Simulation summary

| Crystal | Case | Functional | Remark | ΔQ relative to Zr self-diffusion (ΔEm − Eb, vacancy mechanism, Eb > 0 for attraction) [eV] |
|---|---|---|---|---|
| Hf atom occupying an Zr site in amorphous Ru50Zr50 | avg. over sites | RPBE on r2SCAN geometries | the same calculation in r2SCAN missed its lab check; a learned potential made the glass; only 1 site gave a value; sites were chosen for an easy hop of the host's atom | 0.09 |